First-principles data

DFT-r2SCAN predicts that YRh2Bi [No. 225] has a heat of formation of -0.55 eV atom⁻¹. r2SCAN+rVV10 predicts that Cs2LiAcBr6 [No. 225] has a heat of formation of -2.11 eV atom⁻¹. DFT-r2SCAN gives iron phosphate (FePO4) [No. 5] a heat of formation of -2.08 eV atom⁻¹. When FePO4 (phase not stated) is measured, the formation enthalpy is -299.6 kcal/mol (298 K). r2SCAN+rVV10 gives Sr2SbBr [No. 166] a heat of formation of -1.70 eV atom⁻¹. DFT-r2SCAN gives ThNi3Pt2 [No. 191] a heat of formation of -0.62 eV atom⁻¹. DFT-r2SCAN gives BaRu2O6 [Fm-3m] a heat of formation of -1.48 eV atom⁻¹. DFT-r2SCAN predicts that SiB4CO6 [P63mc] has a heat of formation of -2.15 eV atom⁻¹. DFT-r2SCAN predicts that ScMn2B2 [I4/mmm] (no spin) has a heat of formation of -0.33 eV atom⁻¹. DFT-r2SCAN predicts that ThUC4 [No. 123] has a heat of formation of -0.25 eV atom⁻¹. r2SCAN+rVV10 predicts that CuBS2 [No. 115] has a heat of formation of -0.38 eV atom⁻¹. DFT-r2SCAN gives potassium sulfate (K2SO4) [No. 164] a heat of formation of -2.02 eV atom⁻¹. As measured, K2SO4 (Pnma) has a formation enthalpy of -2.128 eV/atom (298 K). DFT-PBE predicts that SrCaSc2O5 [No. 63] has a heat of formation of -3.22 eV atom⁻¹. r2SCAN+U predicts that Ca4MnO5 [No. 12] has a heat of formation of -3.01 eV atom⁻¹. DFT-HSE06 predicts that CoTeO4 [No. 109] has a heat of formation of -1.12 eV atom⁻¹. DFT-r2SCAN gives EuOs4B4 [No. 137] a heat of formation of -0.18 eV atom⁻¹. DFT-r2SCAN gives CaPdSi3 [I4mm] a heat of formation of -0.52 eV atom⁻¹. DFT-r2SCAN gives NiCrS2 [No. 164] a heat of formation of -0.72 eV atom⁻¹. DFT-r2SCAN predicts that BaYAgTe3 [No. 63] has a heat of formation of -1.49 eV atom⁻¹. r2SCAN+rVV10 gives Rb2BaCdBi2 [No. 26] a heat of formation of -0.69 eV atom⁻¹. r2SCANh gives RaTiO3 [R-3] a heat of formation of -3.20 eV atom⁻¹. DFT-r2SCAN predicts that CoFeSe4 [No. 10] has a heat of formation of -0.30 eV atom⁻¹. r2SCAN+rVV10 predicts that rucklidgeite (PbBi2Te4) [No. 166] has a heat of formation of -0.33 eV atom⁻¹. Experiment gives it a formation enthalpy of -150 kJ/mol. DFT-r2SCAN gives RhAsTe [P213] a heat of formation of -0.56 eV atom⁻¹. DFT-r2SCAN predicts that Er2NiSb2 [No. 160] has a heat of formation of -1.11 eV atom⁻¹.